Computed values

Compound, Symmetry, Case, Theory, Remark, net magnetic moment of the simulation cell (spin only) [Bohr magnetons], Maximum local spin moment [Bohr magnetons]
Cs2SrMgBi2, P-4m2, "neutral Cs vacancy, 24-atom cell", HSE06, -, 1, 0.261
RbKSn2Bi2, #156, "neutral vacant bismuth site (site 1 of 2), 24-atom host supercell", PBEsol, doubtful, 0.334, 0.036
MgCd3O4, #65, "neutral vacant magnesium site, 32-atom host supercell", SCAN, "doubtful: the moment doesn't fit the electron count, so bands are partly filled on this k-mesh", 0.803, 0.070
8H-SiC, P63mc, "Se substituting for C (site 4 of 4), 12.5% Se", HSE06, doubtful, 0.159, 0.064
stannite-type Cu2ZnSiTe4, -, "ruthenium atom occupying a zinc lattice site, 1-in-5 replacement", r²SCAN+D3(BJ)-ATM, -, 2, 1.353
ZrS3, #11, "calcium atom occupying a zirconium lattice site, 1-in-8 replacement", TASK, -, 2, 0.222
HfAuAl, #216, "neutral hafnium interstitial, 48-atom host supercell", r²SCAN+D3(BJ)-ATM, "doubtful: the moment doesn't fit the electron count, so bands are partly filled on this k-mesh", 2.778, 0.981
NbMo2Se6, -, "neutral Se vacancy (next to 3 Mo) in a sheet, 27-atom cell", r2SCAN, "doubtful: the moment doesn't fit the electron count, so bands are partly filled on this k-mesh", 0.761, 0.148
Eu2Sn2O7, #227, "nitrogen atom occupying an oxygen lattice site (next to 4 Eu), 1-in-28 replacement", HSE06, -, 47, 5.969
Ga2SSe2, I41md, "Ge substituting for Ga, 1 in 12", LDA, doubtful, 0.333, 0.078
MgMoO4, #63, "nitrogen atom occupying an oxygen lattice site (3-fold site), 1-in-24 replacement", PBEsol, -, 1, 0.580
α-As2Te3, #12, "molybdenum atom occupying an arsenic lattice site (6-fold site), 12.5% Mo doping", rMS-RPBEl, -, 3.002, 2.182